DFT results

We ran PBEsol+DMFT on RuSc4Mg3 in P4/mmm and found that its largest lasting moment of a d shell in the paramagnet is 0.000 μB, its largest instantaneous moment of a d shell is 1.438 μB and its mass enhancement of the quasiparticles is 1.004. When AgNi4Sb in C2/m is calculated with PBEsol+DMFT, the largest lasting moment of a d shell in the paramagnet is 0.189 μB, the largest instantaneous moment of a d shell is 0.982 μB and the mass enhancement of the quasiparticles is 1.726. We ran PBEsol+DMFT on ZnRuZrSc in F-43m and found that its largest lasting moment of a d shell in the paramagnet is 0.095 μB, its largest instantaneous moment of a d shell is 1.467 μB and its mass enhancement of the quasiparticles is 1.044. When MoBr6 in R-3 is calculated with PBEsol+DMFT, the largest lasting moment of a d shell in the paramagnet is 0.090 μB and the largest instantaneous moment of a d shell is 1.769 μB.